Formula, Symmetry, Theory, Shortest Pt–neighbor distance in the first coordination shell [Å], Longest Pt bond length in the first coordination shell [Å]
NiPdPt2Zr4, #6, DFT (r2SCAN), 2.744, 2.929
Cr3PtAu4, P2/m, DFT-PBEsol, 2.800, 2.839